Simulation summary

## thermal ALD of Ru on Ru(0001) from [RuCl2(CO)3]2, then NH3, then H2, doses: 10 Pa for 2 s then 100 Pa for 10 s then 100 Pa for 10 s, with 5 s purges
a mean-field microkinetic model on r²SCAN+rVV10//rev-vdW-DF2 (worse than guessing on published processes) results
remark: this model missed its lab check; the model has no sink for the precursor's carbon, so any that stays limits growth; self-limited growth
net Ru growth per cycle (200 °C): 0.53 atoms/nm²
net Ru growth per cycle (300 °C): 1.2 atoms/nm²